Simulation summary

We ran HSE06 on a Si atom occupying a La lattice site (Si_{La}) in hexagonal La₂O₃ (P-3m1) (most favourable atomic arrangement for each defect charge) (remark: not checked against measurements) and found that its lowest principal value of the elastic dipole (positive if it expands the crystal) (charge -1, Fermi level at the valence band top) is 1.7 eV, its middle principal value of the elastic dipole (positive if it expands the crystal) (charge -1, Fermi level at the valence band top) is 3.4 eV and its highest principal value of the elastic dipole (positive if it expands the crystal) (charge -1, Fermi level at the valence band top) is 8.6 eV.

We ran r2SCAN+rVV10 on the reaction P2(g) → P2* (adsorption of a growth species) on clean Si(111)-2x2, adatom model (1.54 nm² slab cell) (remark: not checked against measurements; a bond of the slab itself opens; includes a rearrangement of the surface) and found that its adsorption energy (negative if bound) is -3.14 eV.

When a N atom occupying a Si lattice site (N_{Si}) in zinc-blende Si₀.₅Ge₀.₅ (chemically ordered alloy, total spin moment of 1 μ_B in the 0 charge state and 0 μ_B in the -1 charge state, with the -1 state in a metastable geometry) is calculated with HSE06 (remark: the same atoms are lower as another defect; such values missed their lab check), the emission width at 0 K (electron capture at charge 0) is 0.07 eV and the emission width at 0 K (hole capture at charge -1) is 0.07 eV.

When the reaction N-H* + SiMe2Cl2 → N-SiMe2Cl* + HCl (SiMe2Cl2 = dichlorodimethylsilane) on amorphous Si3N4 with 4.3 NH2 and 4.3 NH per nm² (1.16 nm² cell) is calculated with ωB97M-V//r2SCAN+rVV10 (remark: not checked against measurements; its edge-sharing tetrahedra may be unusually reactive; one patch of a glass that a learned potential made; other bonds change too; the slab has a lower form), the reaction energy (from the separated reactants to the separated products) is -0.32 eV.

We ran ωB97X-D3(BJ) on the gas-phase insertion Al(CH3)2Cl + SiH2 → Al(SiH2Cl)(CH3)2 and found that its Al-Cl distance (reacting bond in the first reactant) is 2.11 Å, its Al-Cl Mayer bond order (reacting bond in the first reactant) is 1.14 and its Hirshfeld charge on the Al in the first reactant is 0.58 e.

When Re on Rh's site in Rh (Fm-3m) is calculated with PBEsol + defect scattering theory, the residual resistivity in the dilute limit is 1.63 μΩ cm per at.%.

When a Ga atom (bonded to 5 O; 3.67 Å from the defect) at an O vacancy holding one H (charge +1; as H on metal; the missing O was bonded to 3 In and 1 Ga; nearest metals In at 2.1 Å, Ga at 2.1 Å, In at 2.4 Å, In at 2.6 Å and In at 3.3 Å) in indium gallium oxide (amorphous, 2 In per 1 Ga) is calculated with r2SCAN (remark: such values missed their lab check; a learned potential made the glass), the quadrupole coupling C_Q of ⁷¹Ga is -13.8 MHz and the field-gradient asymmetry η is 0.56.

When [Ru(C₅H₇O₂)(H₂O)₄]⁺ dissolved in water (octahedral, singlet, ligand bound by 2 carbonyl O; ligand, in any protonation state: acetylacetonate) is calculated with ωB97M-V/SMD//B3LYP-D4 with no outer waters (remark: a structure keeps a stray imaginary mode), the HOMO energy is -7.694 eV, the LUMO energy (may be a diffuse state) is 0.503 eV, the continuum solvation energy is -301.8 kJ/mol and the dipole moment (about the center of mass) is 8.89 D.

We ran RPBE//rev-vdW-DF2 on the reaction CH2C(C)O* + O* → CHC(C)O* + OH* on Mo(321) and found that its activation barrier from the separately adsorbed reactants is 1.46 eV.

When SrTiO₃ (perovskite) ((111) film clamped to the lattice of SrNbO3, space group Cc, pseudocubic axes a ≤ b ≤ c) is calculated with r2SCAN+rVV10 (remark: this method missed its lab check; the cell is polar, so this may be a frozen ferroelectric's response; r2SCAN+rVV10 missed a lab check of how strain shifts anatase's soft mode; omits the quantum motion that keeps real SrTiO3 non-polar), the soft-mode frequency along a is 51 cm-1, the soft-mode frequency along b is 57 cm-1, the soft-mode frequency along c is 57 cm-1, the soft-mode share of the ionic permittivity along a is 0.12, the soft-mode share of the ionic permittivity along b is 0.27 and the soft-mode share of the ionic permittivity along c is 0.29.

We ran r2SCAN+rVV10//rev-vdW-DF2 on the reaction Ta(N(CH3)2)(NH)* → Ta(N(CH3)2)N* + H* on N-terminated ε-TaN(10-11) (remark: the same calculation in rev-vdW-DF2 missed its lab check) and found that its activation barrier from the adsorbed reactant is 0.75 eV.

We ran r2SCAN+rVV10 on a surface Ni atom (bonded to 4 Si, and to Si of the adsorbate; level with the adsorbate-free surface's top heavy atom) beside reacted Si2Cl6 (split into Cl4Si2 (on Ni and Si) and 2 × Cl (on Si)) on bare NiSi (010) substrate (Pnma axes, b < a, c) (at a coverage of 0.89/nm²) (remark: the thin slab distorts; the surface is metastable, as it has a lower form; other products may be lower) and found that its shortest bond length Ni-Si is 2.22 Å, its longest bond length Ni-Si is 2.29 Å and its bond length Ni-Si (to the adsorbate) is 2.20 Å.